We ran PET-OMat-S (machine-learned potential) on BiGa₂CoLa (space group #123) and found that its volume per atom is 23 Å³/atom.

We ran PET-OMAD-S (machine-learned potential) on CuLiGeSe₃ (space group #1) (m/n superlattice, m = 1, n = 1) and found that its volume per atom is 22 Å³/atom.